DFT results

Compound	Case	Theory	Remark	Coadsorption energy of the two molecules before reaction (negative = bound) [eV]	net reaction energy including product desorption, relative to the separated reactants [eV]	ΔE_rxn (separated reactants → separated products, most favourable site found) [eV]	Energy of reaction from the isolated reactants to the adsorbed products, without desorption [eV]	Total desorption energy of both gaseous products [eV]
hydroxylated α-cristobalite SiO2(101) surface with a single-silanol density of 4.9 OH/nm²	etch step (*O)SiF3 + HF(g) + HF(g) → *OH + HF(g) + SiF4(g) (HF breaking the last Si-O back bond, with a second HF as the proton's relay; once the site has reacted with 2 HF), 1.63 nm² slab cell	r2SCAN+rVV10	not checked against measurements	-1.36	-0.11	-0.20	-1.06	0.95